Calculated properties

When Mg₂TiB₆ (P6/mmm) is calculated with r2SCAN meta-GGA, the shear modulus is 154 GPa and the E is 359 GPa.